First-principles data

formula; system; theory; length of the new I-Si bond in the product [Å]
α-cristobalite SiO2(101) with 4.9 × 10¹⁴ F atoms per cm²; ligand transfer F* + BI3 → I* + BFI2, which hands I to a top Si atom (originally bonded to 3 O and 1 F), simulation cell with a 1.63 nm² cross-section parallel to the surface; r²SCAN+rVV10; 2.40